First-principles data

1. Ba2Au4ZnGaIn2 (C222): PBEsol+SOC mean density of states in a window of roughly ±0.2 eV centred on E_F 0.545 states/eV per atom